Calculated properties

Calculations on the ligand transfer F* + NbCl5 → Cl* + NbFCl4, which hands Cl to a top Zn atom (originally bonded to 5 F) on (110) facet of ZnF2 (surface unit cell of 1.65 nm²) with r2SCAN+rVV10 yield a ZPE correction to E_ads before reaction of 0.03 eV.
Calculations on the reaction O-H* + MoO2Cl2 → O-MoO2Cl* + HCl (first ligand exchange) on hydroxylated m-ZrO2(-111) with 2.3 terminal OH, 2.3 bridging OH and 2.3 H2O per nm² (1.33 nm² surface cell) with r2SCAN+rVV10 (remark: includes a rearrangement of the surface; other bonds change too) yield a change in zero-point energy upon adsorption, before any reaction of 0.03 eV.